Calculated properties

compound; symmetry; case; theory; result
hexagonal ordered Hf0.25Ti0.75N; P-6m2, #187; -; GGA-PBEsol; volume per atom 9.8 Å3/atom
tetragonal niobium monophosphide; I41md, #109; under biaxial strain of -4.5% in the (100) plane; DFT-LDA; "strain energy 67.14 meV atom⁻¹; ⟨σ∥⟩ (tension positive) -16.25 GPa"